[RPA@r2SCAN] gold indium selenide (AuInSe₂) (space group R3̄m) (remark: doubtful: it includes the strain energy of another functional's geometry): formation energy = -0.23 eV/atom
[HSE06+D3(BJ)] WVS₂Se₂ (space group P3̄m1): formation energy = -0.91 eV/atom
[PET-OMat-S (machine-learned potential)] Ba₆NiAg intermetallic (space group P3̄1c): formation energy = -0.06 eV/atom
[vdW-DF-C09] titanium indium nitride (Ti₆In₂N) (space group P3̄m1) (remark: doubtful: it includes the strain energy of another functional's geometry): formation energy = -0.68 eV/atom